First-principles data

Task: estimate the PBEsol ΔSCF on r²SCAN+rVV10 geometries result for a Cl atom (in Cl3Si; bonded to Si; one of 3 alike) of reacted SiCl4 (split into Cl3Si (on O) and Cl (on Hf)) on amorphous HfO2 with 6.7 OH groups/nm² (adsorbed at an areal density of 0.84/nm²) (remark: not checked against measurements; one small patch, and a learned potential made the glass; other products may be lower).
Answer: core-level Cl 2p3/2 binding-energy shift (relative to Cl bonded to Si in gaseous SiCl4) -1.69 eV

Task: estimate the scalar-relativistic r²SCAN result for an isolated S⁰–Ga⁰ atom pair (lowest electronic state found, relative to the separated-atom limit) (remark: not checked against measurements).
Answer: interaction energy (0.2 Å apart) 9369.4 eV, interaction energy (0.25 Å apart) 5837.3 eV, interaction energy (0.3 Å apart) 3773.5 eV, interaction energy (0.35 Å apart) 2539.0 eV, interaction energy (0.4 Å apart) 1781.6 eV and interaction energy (0.45 Å apart) 1299.1 eV

Task: estimate the r²SCAN+rVV10 result for the reaction Hf-N + HF → Hf-F + H-N of one molecule with one Hf-N bond in amorphous Hf2Si2O5N2 (at one 2 Å bond picked as typical, with the attacked Hf bonded to 5 O and 1 N, and the leaving N to 2 Si and 1 Hf at angles of 100° and 139° to the bond, in the product) (remark: a learned potential made the glass; other bonds change too; the molecule splits at another bond first; the attacked bond doesn't fully break).
Answer: Bader charge of the attacked Hf 2.59 e, Bader charge of the leaving N -1.94 e, Bader charge of the molecule's F -0.77 e and Bader charge of the transferred H 0.47 e

Q: What does PBE0-D3(BJ)//ωB97X-D3(BJ) give for the gas-phase ion-pair formation e⁻ + CuCl(N2) → Cu(N2)⁺ + Cl⁻ + e⁻ (remark: not checked against measurements)?
A: The thermochemical threshold energy at 0 K is 8.08 eV.

Q: What does transition-state theory with Eckart tunneling on ωB97M-V//ωB97X-D3(BJ) give for the addition channel of the gas-phase MoO2I2 + NH3 reaction leading to Mo(NH2O)(OH)I2 (remark: not checked against measurements; part of the path wasn't followed, so the barrier may be higher; needs a change of spin, so may be far slower; may be far slower at low pressure)?
A: The log10 of the rate constant in cm³ molecule⁻¹ s⁻¹ (100 °C, triplet path, high-pressure limit) is -50.8, the log10 of the rate constant in cm³ molecule⁻¹ s⁻¹ (200 °C, triplet path, high-pressure limit) is -42.9, the log10 of the rate constant in cm³ molecule⁻¹ s⁻¹ (300 °C, triplet path, high-pressure limit) is -37.8 and the log10 of the rate constant in cm³ molecule⁻¹ s⁻¹ (400 °C, triplet path, high-pressure limit) is -34.2.

Task: estimate the ωB97M-V/SMD//B3LYP-D4 result for the aqueous cleavage of the Si-O bond of SiH2(OH)-OSiH3 (a cluster model of hydrogen silsesquioxane) by acid hydrolysis with H3O⁺ (3 further explicit waters, etchant at 1 mol/L, associative path) (remark: this method missed its lab check; probably too high, as the hydronium must stay beside the bond).
Answer: Gibbs energy barrier at 25 °C (largest rise from the reactants or any minimum reached first) 79.4 kJ/mol, log10 of the Eyring rate per bond in s⁻¹ (25 °C, 1 mol/L of etchant) -1.1 and log10 of the second-order Eyring rate constant per bond in L mol⁻¹ s⁻¹ (25 °C, dilute limit) -1.1

Task: estimate the HSE06-D3(BJ)//r²SCAN+rVV10 result for the reaction SnCl* + 3 F* → Sn vacancy + SnF3Cl(g) at a top Sn atom (originally bonded to 6 F) on SnF4(001) (1.65 nm² cell) (remark: not checked against measurements).
Answer: desorption energy of the etch product 3.97 eV

Q: What does PBE0-D3(BJ) on r²SCAN+rVV10 geometries give for the reaction Si-Si + H2O → Si-OH + H-Si of one molecule with one Si-Si bond in hydrogenated amorphous silicon, with 10% H (modelled as H12Si108) (at one 2.34 Å bond picked as typical, with the attacked Si bonded to 4 Si, and the leaving Si to 4 Si at angles of 106°, 106° and 109° to the bond) (remark: barely checked against measurements; a learned potential made the glass; other bonds change too; probably about 0.2 eV too low, to judge by coupled cluster on molecules; the highest of 2 saddles; a higher saddle may lie on the way)?
A: The activation barrier (from the molecule's lowest state beside the bond) is 1.08 eV.

Task: estimate the rev-vdW-DF2//r²SCAN+rVV10 result for SiMe3F adsorbed on hydroxylated monoclinic ZrO2(-111), with 4.5 bridging OH per nm² (coverage 0.75 per nm², intact) (remark: not checked against measurements; at best metastable, as a reacted form is lower in r2SCAN+rVV10).
Answer: adsorption energy (negative if bound) -0.69 eV

Task: estimate the r²SCAN with half a core hole result for an O atom (neighbours Ga at 1.80 Å (which has 4 O), Ga at 1.89 Å (6 O), Ga at 2.14 Å (6 O)) in glassy Ga2O3 (defect-free, melt-quenched sample 4, broadened by 1 eV, energy scale aligned to the experimental peak of ZnO) (remark: such values missed their lab check; a learned potential made the glass).
Answer: onset of the O K-edge absorption (where the cross-section reaches 0.25 Mb) 532.60 eV, centroid of the O K-edge absorption (over 528 to 548 eV) 539.24 eV, peak energy of the O K-edge absorption (1st of 3 peaks) 534.9 eV, peak energy of the O K-edge absorption (2nd of 3 peaks) 539.6 eV and peak energy of the O K-edge absorption (3rd of 3 peaks) 543.2 eV

Task: estimate the scalar-relativistic r²SCAN result for an isolated Li⁰–B⁰ atom pair (lowest-energy state found, classical scattering from the repulsive branch, Li incident on B at rest, as a function of laboratory energy) (remark: not checked against measurements).
Answer: nuclear stopping cross section (at 164 eV) 56.7 eV Å², nuclear stopping cross section (at 493 eV) 70.7 eV Å², nuclear stopping cross section (at 1642 eV) 67.6 eV Å² and nuclear stopping cross section (at 4926 eV) 48.9 eV Å²

Q: What does PBE0-D3(BJ) give for the gas-phase reaction VBr2 → VBr + Br?
A: The V-Br distance to the leaving ligand in the reactant is 2.338 Å, the total Wiberg-Mayer bond order to the leaving ligand is 0.84, the relaxed force constant of the bond that breaks is 189 N/m, the Bader charge on the leaving ligand in the reactant is -0.64 e and the electronic dissociation energy to unrelaxed fragments is 408 kJ/mol.

Task: estimate the ωB97M-V//ωB97X-D3(BJ) result for the gas-phase dissociation Si(CF3)Cl3⁺ → Si(CF3)Cl2⁺ + Cl (remark: not checked against measurements).
Answer: dissociation energy at 0 K 2.09 eV

Q: What does DFT-r2SCAN give for the B_{C}-V_{C} complex in 4H-silicon carbide (P63mc) (in the lowest-energy configuration along its migration path) (remark: a rival form or path lies close; not checked against measurements)?
A: The lowest principal value of the elastic dipole (positive if it expands the crystal) (charge +1, Fermi level at the valence band top) is 4.5 eV, the middle principal value of the elastic dipole (positive if it expands the crystal) (charge +1, Fermi level at the valence band top) is 5.3 eV and the highest principal value of the elastic dipole (positive if it expands the crystal) (charge +1, Fermi level at the valence band top) is 8.9 eV.

Task: estimate the DFT-r2SCAN result for a Ga atom (neighbours O at 1.86, 1.97, 1.99 and 1.99 Å; H at 1.62 Å; nearest metal Ga at 2.69 Å; 1.62 Å from the defect) at an O vacancy holding one H (charge -1; as H on metal; the missing O was bonded to 3 Ga; nearest metals Ga at 1.8 Å, Ga at 2.4 Å, Ga at 2.5 Å, Ga at 2.6 Å and Zn at 3.0 Å) in amorphous Ga-Zn-O with Ga:Zn = 2:1 (remark: such values missed their lab check; a learned potential made the glass; metals trap two of the electrons, and in HSE06 such forms are almost never as stable as charge +1; the sign means little, as η is near 1).
Answer: quadrupole coupling C_Q of ⁷¹Ga 12.5 MHz and field-gradient asymmetry η 0.98

Task: estimate the rev-vdW-DF2 result for the band of the Ge-H stretch of GeH bonded to Ge and two Si (one mode per cell) at the reacting site after the step SnH4(g) → SnH3* + H* (at the two atoms of one dimer (bare Ge and bare Ge)) on otherwise H-passivated Si(001)-(2×1) surface (supercell cross-section 2.4 nm²) (remark: the product may have lower forms).
Answer: mean length of the stretching bonds 1.554 Å

Q: What does transition-state theory with Eckart tunneling on ωB97M-V//ωB97X-D3(BJ) give for the vapor-phase ligand metathesis of WCl6 with AlH(CH3)2 giving WHCl5 and Al(CH3)2Cl (remark: not checked against measurements)?
A: The log10 of the rate constant in cm³ molecule⁻¹ s⁻¹ (100 °C, high-pressure limit) is -16.1, the log10 of the rate constant in cm³ molecule⁻¹ s⁻¹ (200 °C, high-pressure limit) is -15.6, the log10 of the rate constant in cm³ molecule⁻¹ s⁻¹ (300 °C, high-pressure limit) is -15.2 and the log10 of the rate constant in cm³ molecule⁻¹ s⁻¹ (400 °C, high-pressure limit) is -14.9.

Q: What does DFT-HSE06 give for O interstitial in amorphous In-Ga-O (In:Ga = 1:1) (peroxo site, q = 0 geometry: d(O–Ga) = 1.91 Å, d(O–In) = 2.34 Å, d(O′–In) = 2.13 and 2.28 Å, E_F = E_C, vs. ½O2) (remark: a learned potential made the glass; not checked against measurements, and a related check on crystals missed; a single hole may be bound too weakly; one site in one model; includes a lasting rearrangement of the glass)?
A: The formation energy (charge -1) is 0.04 eV.

Q: What does r²SCAN-D4//ωB97X-D3(BJ) give for gaseous Mo(NtBu)⁻ (quartet, anion of: (tert-butylimido)molybdenum) (remark: the doublet is spin-contaminated, so the true gap may differ much)?
A: The electronic energy of the doublet relative to the quartet is 0.40 eV.

Q: What does DLPNO-CCSD(T)/CBS//B3LYP-D4 plus ωB97M-V/SMD solvation give for the aqueous oxidation of the Si-As bond of SiH2(OH)-AsH2 (a cluster model of arsenic-doped silicon) by HO2⁻ (microsolvated by 3 additional H2O, c(etchant) = 1 mol/L, oxidation in multiple steps) (remark: this method missed its lab check)?
A: The Gibbs energy barrier at 25 °C (largest rise from the reactants or any minimum reached first) is 38.4 kJ/mol and the log10 of the Eyring rate per bond in s⁻¹ (25 °C, 1 mol/L of etchant) is 6.1.

Task: estimate the r²SCAN+rVV10//rev-vdW-DF2 result for the reaction MoOCl4* + Si* → MoOCl3* + SiCl* on Si-terminated Mo5Si3(110) (remark: the same calculation in rev-vdW-DF2 missed its lab check).
Answer: activation barrier from the separately adsorbed reactants 1.09 eV

Q: What does LAK on r²SCAN geometries give for an O atom (bonded to 1 In, 1 Ga and 1 Zn; 3.73 Å from the defect) at interstitial H (charge +1; as a hydroxyl; nearest metals Ga at 2.2 Å, Zn at 2.3 Å, Zn at 2.4 Å, In at 3.1 Å and Ga at 3.1 Å) in InGaZnO4 in a low-density amorphous state at 4.75 g/cm³ (remark: such values missed their lab check; a learned potential made the glass; includes a lasting rearrangement of the glass)?
A: The quadrupole coupling C_Q of ¹⁷O is 5.39 MHz.

Q: What does dielectric-dependent range-separated hybrid r²SCAN give for Hf on Mo's site in free-standing monolayer 2H-MoS2 (remark: such values missed their lab check)?
A: The transition level above valence band (+1/0) is 0.28 eV, the transition level below conduction band (+1/0) is 2.48 eV, the transition level relative to the vacuum level (+1/0) is -6.38 eV, the transition level above valence band (0/-1) is 1.18 eV, the transition level below conduction band (0/-1) is 1.57 eV and the transition level relative to the vacuum level (0/-1) is -5.48 eV.

Task: estimate the r²SCAN-D4//ωB97X-D3(BJ) result for the gas-phase ion-pair formation e⁻ + n-C6H14 → CH3CHCH2CH2CH2CH3⁺ + H⁻ + e⁻ (parent molecule: hexane) (remark: not checked against measurements).
Answer: thermochemical threshold energy at 0 K 10.28 eV